Computed values

* rhombohedral BeB12N2 (R-3m, no. 166): r²SCAN+rVV10 formation energy -0.5 eV/atom
* orthorhombic Nb3C (Pnma, no. 62): DFT (r2SCAN) formation energy -0.2 eV/atom
* Cr2Si (Cmcm): DFT (r2SCAN) formation energy -0.1 eV/atom
* monoclinic ZrFeO4 (P2/c, no. 13): r²SCAN+U formation energy -2.5 eV/atom
* tetragonal ScFeSe3 (I4_1/amd, no. 141): r²SCAN+rVV10 formation energy -1.1 eV/atom
* Bi2Ga4O8(O2) (P21/c): r²SCAN+rVV10 formation energy -1.7 eV/atom
* WMo2N6 (P1): DFT (r2SCAN) formation energy -0.4 eV/atom
* triclinic SbI5Cl4 (P1, no. 1): optB86b-vdW formation energy -0.4 eV/atom